Computed values

| Compound | System | Theory | Remark | Result |
|---|---|---|---|---|
| Nb on Ti's site in amorphous Ti42Si8N50 | mean over sites | RPBE on r2SCAN geometries | not checked against measurements; a learned potential made the glass | substitutional energy with respect to bulk niobium and bulk titanium 1.12 eV |
| Zr in place of one Co atom in the top plane of the ferromagnetic Co(0001) surface | - | RPBE on rescaled rev-vdW-DF2 geometries | the same calculation in rev-vdW-DF2 missed its lab check on pure metals | E_sub (Zr from Zr(s), Co to FM Co(s)) -0.58 eV; E_seg (vs. equivalent site 4.0 Å deep, negative when this site is preferred) -0.92 eV |
| single platinum atom in place of Ni in the top plane of the ferromagnetic Ni (111) surface | - | RPBE on rescaled rev-vdW-DF2 geometries | the same calculation in rev-vdW-DF2 missed its lab check on pure metals | E_sub (Pt from Pt(s), Ni to FM Ni(s)) -0.61 eV; E_seg (vs. equivalent site 4.0 Å deep, negative when this site is preferred) -0.40 eV |
| Nb in place of one Ta atom 2.2 Å below the Ta(110) surface | - | r2SCAN+rVV10 on rescaled rev-vdW-DF2 geometries | the same calculation in rev-vdW-DF2 missed its lab check on pure metals | E_f(Nb_Ta) with respect to solid Nb and Ta 0.01 eV; E_seg (vs. equivalent site 4.6 Å deep, negative when this site is preferred) 0.01 eV |
| In on Zr's site in amorphous Ru50Zr50 | mean over sites | r²SCAN | not checked against measurements; a learned potential made the glass; only 1 site gave a value | substitutional energy with respect to bulk indium and bulk zirconium 0.83 eV |
| Al-terminated NiAl(100) with one Al atom in the surface plane replaced by S | - | BEEF-vdW on rescaled rev-vdW-DF2 geometries | the same calculation in rev-vdW-DF2 missed its lab check on pure metals; the clean slab may be magnetic; metastable, as the impurity lies over 1 eV lower away from the site | formation energy of substitutional S on the Al site relative to H2S(g) − H2(g) and Al(s) 0.24 eV |
| TiN(100) with Ni in place of one N atom 2.1 Å below the surface | - | rev-vdW-DF2 | this method missed its lab check on pure metals | substitution energy (Ni taken from ferromagnetic solid Ni, N returned to gaseous NH3 minus 3/2 H2) 4.60 eV; E_seg (vs. equivalent site 4.3 Å deep, negative when this site is preferred) 0.05 eV |
| Nb_Ru defect 3.0 Å below the Ru(10-10) surface | - | rev-vdW-DF2 | this method missed its lab check on pure metals | E_f(Nb_Ru) with respect to solid Nb and Ru -0.84 eV; E_seg (vs. equivalent site 4.6 Å deep, negative when this site is preferred) -0.24 eV |
| Ir in place of one Si atom 4.4 Å below the Si-terminated tetragonal WSi2(112) surface | - | RPBE on rescaled rev-vdW-DF2 geometries | the same calculation in rev-vdW-DF2 missed its lab check on pure metals | E_f(Ir_Si) with respect to solid Ir and Si 2.22 eV |
| Mg-substituted Ti5Si3(0001) (one Si replaced in the terminating Si/Ti plane) | Mg displaced from the lattice site after relaxation | r2SCAN+rVV10 on rescaled rev-vdW-DF2 geometries | the same calculation in rev-vdW-DF2 missed its lab check on pure metals; the slab may have a lower magnetic state; not fully relaxed | E_f(Mg_Si) with respect to solid Mg and Si 2.02 eV |
| single Hf-for-Ru substitution 2.1 Å under the mixed Al–Ru termination of RuAl(110) | - | r2SCAN+rVV10 on rescaled rev-vdW-DF2 geometries | the same calculation in rev-vdW-DF2 missed its lab check on pure metals; the slab may have a lower magnetic state | E_f(Hf_Ru) with respect to solid Hf and Ru -0.74 eV; E_seg (vs. equivalent site 4.2 Å deep, negative when this site is preferred) -0.91 eV |
| Pt substituting for one Si atom at a depth of 2.3 Å in Mo/Si-terminated tetragonal MoSi2(110) | - | RPBE on rescaled rev-vdW-DF2 geometries | the same calculation in rev-vdW-DF2 missed its lab check on pure metals | E_f(Pt_Si) with respect to solid Pt and Si 1.91 eV; E_seg (vs. equivalent site 4.5 Å deep, negative when this site is preferred) -0.28 eV |
| substitutional W on the Ti site in amorphous Ru50Ti50 | arithmetic mean over sites | r²SCAN | not checked against measurements; a learned potential made the glass; only 1 site gave a value | substitutional energy with respect to bulk tungsten and bulk titanium 1.17 eV |
| substitutional Ir on one Si site 1.5 Å below the Si-terminated IrSi(011) surface | lattice constants ordered b < a < c | rev-vdW-DF2 | this method missed its lab check on pure metals; a whole plane shifted sideways, so it may depend on the slab's size | E_f(Ir_Si) with respect to solid Ir and Si 2.68 eV |
| single Nb-for-Si substitution 1.9 Å under the mixed Co–Si termination of CoSi2(110) | - | rev-vdW-DF2 | this method missed its lab check on pure metals | E_f(Nb_Si) with respect to solid Nb and Si 0.28 eV; E_seg (vs. equivalent site 3.8 Å deep, negative when this site is preferred) -0.18 eV |
| Br in place of one Ti atom 2.8 Å below the Si/Ti-terminated C54-TiSi2(131) surface | axes a < b < c, Br relaxes off the site | BEEF-vdW on rescaled rev-vdW-DF2 geometries | the same calculation in rev-vdW-DF2 missed its lab check on pure metals; a host atom moved far off its site; metastable, as a structure with a displaced host atom lies over 1 eV lower | Br_Ti defect formation energy with chemical potentials fixed by gas-phase HBr minus ½ H2 for Br and the elemental solid for Ti 5.62 eV |
| Zn-substituted TiSi(210) (one Si replaced in the terminating Si/Ti plane) | axes labelled so that b < c < a | RPBE on rescaled rev-vdW-DF2 geometries | the same calculation in rev-vdW-DF2 missed its lab check on pure metals | E_f(Zn_Si) with respect to solid Zn and Si 1.46 eV; E_seg (vs. equivalent site 5.0 Å deep, negative when this site is preferred) 0.27 eV |
| Ir-doped W(100) (one substitutional Ir in the topmost layer) | - | rev-vdW-DF2 | this method missed its lab check on pure metals | E_f(Ir_W) with respect to solid Ir and W -1.06 eV; E_seg (vs. equivalent site 4.6 Å deep, negative when this site is preferred) -1.53 eV |
| Ta in place of one Si atom 2.1 Å below the Sc-terminated ScSi(010) surface | axes c < a < b, Ta relaxes off the site | rev-vdW-DF2 | this method missed its lab check on pure metals; a host atom moved far off its site | E_f(Ta_Si) with respect to solid Ta and Si 3.31 eV |
| substitutional Ir on one Al site 1.1 Å below the Al-terminated Al3Ta(110) surface | - | r2SCAN+rVV10 on rescaled rev-vdW-DF2 geometries | the same calculation in rev-vdW-DF2 missed its lab check on pure metals | E_f(Ir_Al) with respect to solid Ir and Al -0.13 eV; E_seg (vs. equivalent site 4.0 Å deep, negative when this site is preferred) -0.78 eV |
| substitutional Rh on one Si site 1.9 Å below the Si-terminated TaSi2(10-12) surface | - | r2SCAN+rVV10 on rescaled rev-vdW-DF2 geometries | the same calculation in rev-vdW-DF2 missed its lab check on pure metals | E_f(Rh_Si) with respect to solid Rh and Si 0.83 eV; E_seg (vs. equivalent site 4.2 Å deep, negative when this site is preferred) -0.43 eV |
| single H impurity on a lattice site in the uppermost plane of the stepped (211) surface of Ir | H relaxed to one side of the vacancy, including the energy of vacancy formation | RPBE on rescaled rev-vdW-DF2 geometries | the same calculation in rev-vdW-DF2 missed its lab check on pure metals | H-for-Ir substitution energy vs. ½ H2(g) and bulk Ir -0.18 eV; E_seg (vs. equivalent site 4.6 Å deep, negative when this site is preferred) -2.09 eV |
| substitutional Re on the Zr site in amorphous ZrB2 | arithmetic mean over sites | RPBE on r2SCAN geometries | not checked against measurements; a learned potential made the glass | substitutional energy with respect to bulk rhenium and bulk zirconium 1.59 eV |
| Mg on W's site in amorphous W36Si14N50 | mean over sites | r²SCAN | not checked against measurements; a learned potential made the glass; the glass settled further at some sites | substitutional energy with respect to bulk magnesium and bulk tungsten -1.14 eV |